DFT results

Compound & Theory & Dipole moment [D] & HOMO energy [eV] & Theoretical HOMO-LUMO gap [eV] & Zero-point energy [kJ/mol] & Standard entropy at 298 K [J/(mol K)] & Harmonic wavenumber of the strongest infrared band [cm-1] \\
\hline
gaseous GeCl3(SMe) & PBE0-D3(BJ) & 2.48 & -7.78 & 5.72 & 114.8 & 412 & 449 \\